Simulation summary

Formula & Symmetry & Method & 44 component of the elastic stiffness tensor in Voigt notation [GPa] & 55 component of the elastic stiffness tensor in Voigt notation [GPa] & 66 component of the elastic stiffness tensor in Voigt notation [GPa] \\
\hline
AsTeTi & Immm & r2SCAN meta-GGA & 70.8 & 93.6 & 60.7 \\